Simulation summary

tetragonal PdBeF<sub>4</sub> (I-4), temperature: 300 by Boltzmann equation in PBEsol => PBEsol-BTE ⟨κ<sub>lat</sub>⟩ at 300 K 7.11 W/mK
tetragonal Th<sub>2</sub>COCl<sub>2</sub> (P-4m2), temperature: 300 by Boltzmann equation in PBEsol => PBEsol-BTE ⟨κ<sub>lat</sub>⟩ at 300 K 4.25 W/mK